Simulation summary

cubic AuAl7 (Fm-3m), neutral C interstitial, 64-atom supercell by LAK → near-Fermi-level density of states (DOS, window half-width ≈ 0.4 eV) 0.320 states/eV per atom
orthorhombic AgHS (Aem2), 2D form, 4 layers thick by rev-vdW-DF2 → conduction-band effective mass 0.72 m_0